Formula; Space group; Functional; Remark; Result
GaCrO3; C2/c, no. 15; r²SCAN+U; -; "elastic stiffness constant C11 282 GPa; elastic stiffness constant C12 138 GPa; elastic stiffness constant C13 129 GPa; elastic stiffness constant C22 310 GPa; elastic stiffness constant C23 137 GPa; elastic stiffness constant C33 338 GPa"
RbC3O3N7; Pca2_1, no. 29; r2SCAN meta-GGA; -; "elastic stiffness constant C44 8.7 GPa; elastic stiffness constant C55 6.3 GPa; elastic stiffness constant C66 7.6 GPa"
TaNi2Te3; P2_1/m, no. 11; r²SCAN+rVV10; -; elastic stiffness constant C46 10.2 GPa
C20H8CoN6S8; P-1, no. 2; r²SCAN+rVV10; -; "elastic stiffness constant C44 6.7 GPa; elastic stiffness constant C55 11.1 GPa; elastic stiffness constant C66 4.9 GPa; elastic stiffness constant C14 2.3 GPa; elastic stiffness constant C15 -0.5 GPa; elastic stiffness constant C16 -3.9 GPa"
TiTaCrMn; F-43m, no. 216; r2SCAN meta-GGA; -; "elastic stiffness constant C11 309 GPa; elastic stiffness constant C12 109 GPa; elastic stiffness constant C44 68.5 GPa"
CuNi9O10; P-1, no. 2; r²SCAN+U; -; "elastic stiffness constant C11 352 GPa; elastic stiffness constant C12 141 GPa; elastic stiffness constant C13 150 GPa; elastic stiffness constant C22 311 GPa; elastic stiffness constant C23 152 GPa; elastic stiffness constant C33 336 GPa"
TiTaC; C2/m, no. 12; r2SCAN meta-GGA; -; elastic stiffness constant C46 -4.4 GPa
Sc3RuIn; Fmmm, no. 69; r2SCAN meta-GGA; -; "elastic stiffness constant C11 173 GPa; elastic stiffness constant C12 56.7 GPa; elastic stiffness constant C13 65.2 GPa; elastic stiffness constant C22 115 GPa; elastic stiffness constant C23 43.1 GPa; elastic stiffness constant C33 112 GPa"
MgNiGa2; Cmcm, no. 63; r2SCAN meta-GGA; -; "elastic stiffness constant C11 154 GPa; elastic stiffness constant C12 53.1 GPa; elastic stiffness constant C13 90.0 GPa; elastic stiffness constant C22 157 GPa; elastic stiffness constant C23 63.3 GPa; elastic stiffness constant C33 132 GPa"
MnNi4Ga; C2/m, no. 12; r2SCAN meta-GGA; -; elastic stiffness constant C46 -4.7 GPa
La2Y2Pt3; I2_13, no. 199; r2SCAN meta-GGA; elastically unstable; "elastic stiffness constant C11 113 GPa; elastic stiffness constant C12 54.4 GPa; elastic stiffness constant C44 -0.7 GPa"
Sr2Cu(HSeO3)2(SeO3)2; P-1, no. 2; r2SCAN meta-GGA; -; "elastic stiffness constant C44 10.4 GPa; elastic stiffness constant C55 25.0 GPa; elastic stiffness constant C66 21.3 GPa; elastic stiffness constant C14 1.4 GPa; elastic stiffness constant C15 3.6 GPa; elastic stiffness constant C16 -8.5 GPa"
TbBe13; Fm-3c, no. 226; r2SCAN meta-GGA; -; "elastic stiffness constant C11 305 GPa; elastic stiffness constant C12 18.6 GPa; elastic stiffness constant C44 126 GPa"
La3CoAg2; Cmmm, no. 65; r2SCAN meta-GGA; -; "elastic stiffness constant C11 102 GPa; elastic stiffness constant C12 44.9 GPa; elastic stiffness constant C13 28.4 GPa; elastic stiffness constant C22 82.8 GPa; elastic stiffness constant C23 41.6 GPa; elastic stiffness constant C33 52.6 GPa"
SrLaMgZn; F-43m, no. 216; r2SCAN meta-GGA; -; "elastic stiffness constant C11 48.9 GPa; elastic stiffness constant C12 23.6 GPa; elastic stiffness constant C44 26.0 GPa"
SrPt2Sn2; P21/m; r2SCAN meta-GGA; -; "elastic stiffness constant C44 26.9 GPa; elastic stiffness constant C55 31.2 GPa; elastic stiffness constant C66 15.0 GPa; elastic stiffness constant C15 8.6 GPa; elastic stiffness constant C25 -5.5 GPa; elastic stiffness constant C35 2.1 GPa"
C10H8CdCl2I2N2; P2_1/c, no. 14; r²SCAN+rVV10; -; "elastic stiffness constant C44 11.5 GPa; elastic stiffness constant C55 3.3 GPa; elastic stiffness constant C66 4.6 GPa; elastic stiffness constant C15 -0.3 GPa; elastic stiffness constant C25 -4.6 GPa; elastic stiffness constant C35 -2.6 GPa"
Ca2ZrSi4O12; P21/m; r2SCAN meta-GGA; -; "elastic stiffness constant C44 62.2 GPa; elastic stiffness constant C55 47.7 GPa; elastic stiffness constant C66 46.0 GPa; elastic stiffness constant C15 1.5 GPa; elastic stiffness constant C25 8.9 GPa; elastic stiffness constant C35 -16.0 GPa"
Nd2Ni2Al; Immm, no. 71; r2SCAN meta-GGA; -; "elastic stiffness constant C44 20.3 GPa; elastic stiffness constant C55 29.1 GPa; elastic stiffness constant C66 39.4 GPa"
ScSe2; P-1, no. 2; r²SCAN+rVV10; -; "elastic stiffness constant C24 -1.8 GPa; elastic stiffness constant C25 -3.5 GPa; elastic stiffness constant C26 1.1 GPa; elastic stiffness constant C34 14.7 GPa; elastic stiffness constant C35 10.0 GPa; elastic stiffness constant C36 5.5 GPa"
pyrite-type RuS2; -; r2SCAN meta-GGA; -; "elastic stiffness constant C11 430 GPa; elastic stiffness constant C12 59.4 GPa; elastic stiffness constant C44 105 GPa"
Y4SbAs3; Cmmm; r²SCAN+rVV10; -; "elastic stiffness constant C44 39.5 GPa; elastic stiffness constant C55 80.9 GPa; elastic stiffness constant C66 39.4 GPa"
Fe7Sb10O18Cl8; P-1, no. 2; r²SCAN+U+rVV10; -; "elastic stiffness constant C11 48.9 GPa; elastic stiffness constant C12 28.2 GPa; elastic stiffness constant C13 32.3 GPa; elastic stiffness constant C22 69.2 GPa; elastic stiffness constant C23 25.4 GPa; elastic stiffness constant C33 55.6 GPa"
Mg8Au2Ga; C2/m; r2SCAN meta-GGA; -; "elastic stiffness constant C11 80.4 GPa; elastic stiffness constant C12 30.8 GPa; elastic stiffness constant C13 32.8 GPa; elastic stiffness constant C22 113 GPa; elastic stiffness constant C23 48.4 GPa; elastic stiffness constant C33 90.0 GPa"
Ca3Pt7Au2; R-3m, no. 166; r2SCAN meta-GGA; -; "elastic stiffness constant C11 236 GPa; elastic stiffness constant C12 114 GPa; elastic stiffness constant C13 99.0 GPa; elastic stiffness constant C33 263 GPa; elastic stiffness constant C44 39.0 GPa; elastic stiffness constant C14 7.5 GPa"
CaGe(BO3)2; C2/c; r2SCAN meta-GGA; -; "elastic stiffness constant C11 204 GPa; elastic stiffness constant C12 148 GPa; elastic stiffness constant C13 99.3 GPa; elastic stiffness constant C22 318 GPa; elastic stiffness constant C23 81.6 GPa; elastic stiffness constant C33 177 GPa"
BaNi2Al; Pmmn, no. 59; r2SCAN meta-GGA; -; "elastic stiffness constant C11 127 GPa; elastic stiffness constant C12 34.5 GPa; elastic stiffness constant C13 30.7 GPa; elastic stiffness constant C22 95.4 GPa; elastic stiffness constant C23 41.9 GPa; elastic stiffness constant C33 77.4 GPa"
Ag2GeF8; C2/m, no. 12; r²SCAN+rVV10; -; "elastic stiffness constant C11 150 GPa; elastic stiffness constant C12 22.1 GPa; elastic stiffness constant C13 28.5 GPa; elastic stiffness constant C22 129 GPa; elastic stiffness constant C23 49.2 GPa; elastic stiffness constant C33 91.9 GPa"
CaZrNi2As2; P6_3/mmc, no. 194; r2SCAN meta-GGA; -; "elastic stiffness constant C11 223 GPa; elastic stiffness constant C12 101 GPa; elastic stiffness constant C13 63.3 GPa; elastic stiffness constant C33 131 GPa; elastic stiffness constant C44 47.5 GPa"
ScNi5Al7; Imm2, no. 44; r2SCAN meta-GGA; -; "elastic stiffness constant C11 281 GPa; elastic stiffness constant C12 83.0 GPa; elastic stiffness constant C13 63.5 GPa; elastic stiffness constant C22 295 GPa; elastic stiffness constant C23 63.4 GPa; elastic stiffness constant C33 320 GPa"
MgV5O10; P1; r²SCAN+U; -; "elastic stiffness constant C45 -7.4 GPa; elastic stiffness constant C46 -9.7 GPa; elastic stiffness constant C56 3.1 GPa"
KSn2(PO4)3; R-3c, no. 167; r2SCAN meta-GGA; -; "elastic stiffness constant C11 191 GPa; elastic stiffness constant C12 96.3 GPa; elastic stiffness constant C13 104 GPa; elastic stiffness constant C33 185 GPa; elastic stiffness constant C44 65.9 GPa; elastic stiffness constant C14 -17.6 GPa"